Computed values

CaPtN (#131) by r2SCAN meta-GGA -> mean Bader basin volume (Ca) 12.7 Å³, mean Bader basin volume (Pt) 25.0 Å³, mean Bader basin volume (N) 12.7 Å³
Ca₂AgAl₃ (#194) by r2SCAN meta-GGA -> mean Bader basin volume (Ca) 14.5 Å³, mean Bader basin volume (Ag) 29.0 Å³, mean Bader basin volume (Al) 22.7 Å³
RuRh₆Ga (#123) by r2SCAN meta-GGA -> mean Bader basin volume (Ru) 13.3 Å³, mean Bader basin volume (Rh) 14.2 Å³, mean Bader basin volume (Ga) 11.0 Å³
C₃₆H₃₀Cl₄O₂P₂Ti (#2) by r2SCAN+rVV10 -> mean Bader basin volume (Ti) 7.7 Å³, mean Bader basin volume (H) 6.8 Å³, mean Bader basin volume (C) 12.0 Å³, mean Bader basin volume (P) 5.0 Å³, mean Bader basin volume (O) 15.2 Å³, mean Bader basin volume (Cl) 32.1 Å³
C₂H₂CdClN₃ (#15) by r2SCAN+rVV10 -> mean Bader basin volume (Cd) 15.7 Å³, mean Bader basin volume (C) 11.0 Å³, mean Bader basin volume (N) 11.6 Å³, mean Bader basin volume (H) 5.6 Å³, mean Bader basin volume (Cl) 31.1 Å³
IrGa₂Al (#63) by r2SCAN meta-GGA -> mean Bader basin volume (Ir) 26.5 Å³, mean Bader basin volume (Ga) 14.6 Å³, mean Bader basin volume (Al) 8.0 Å³
TmFe2O4 (C2/m) by r2SCAN+U -> mean Bader basin volume (Tm) 12.3 Å³, mean Bader basin volume (Fe) 9.7 Å³, mean Bader basin volume (O) 13.6 Å³
Ti₂O(PO₄)₂ (#12) by r2SCAN meta-GGA -> mean Bader basin volume (Ti) 6.9 Å³, mean Bader basin volume (P) 2.7 Å³, mean Bader basin volume (O) 14.4 Å³
SrCu₂Bi₂ (#11) by r2SCAN+rVV10 -> mean Bader basin volume (Sr) 20.4 Å³, mean Bader basin volume (Cu) 17.8 Å³, mean Bader basin volume (Bi) 32.1 Å³
MgRhZn (#38) by r2SCAN meta-GGA -> mean Bader basin volume (Mg) 5.4 Å³, mean Bader basin volume (Rh) 23.8 Å³, mean Bader basin volume (Zn) 14.5 Å³
BaAu₃Al (#71) by r2SCAN meta-GGA -> mean Bader basin volume (Ba) 26.7 Å³, mean Bader basin volume (Au) 29.5 Å³, mean Bader basin volume (Al) 7.9 Å³
CoNi5Pt6 (Immm) by r2SCAN meta-GGA -> mean Bader basin volume (Co) 9.7 Å³, mean Bader basin volume (Ni) 9.9 Å³
LaPuNI2Br (C2/m) by r2SCAN+rVV10 -> mean Bader basin volume (La) 21.8 Å³, mean Bader basin volume (Pu) 21.6 Å³, mean Bader basin volume (N) 17.3 Å³, mean Bader basin volume (I) 44.6 Å³, mean Bader basin volume (Br) 33.5 Å³
TaV₆Mo₅ (#65) by r2SCAN meta-GGA -> mean Bader basin volume (Ta) 17.3 Å³, mean Bader basin volume (V) 11.0 Å³, mean Bader basin volume (Mo) 18.1 Å³
C₁₅H₁₂N₄O₂ (#2) by r2SCAN+rVV10 -> mean Bader basin volume (C) 10.1 Å³, mean Bader basin volume (H) 5.0 Å³, mean Bader basin volume (O) 17.6 Å³, mean Bader basin volume (N) 18.0 Å³
LaAl₄Am₃O₁₂ (#5) by r2SCAN meta-GGA -> mean Bader basin volume (La) 16.3 Å³, mean Bader basin volume (Al) 3.1 Å³, mean Bader basin volume (Am) 16.1 Å³, mean Bader basin volume (O) 11.4 Å³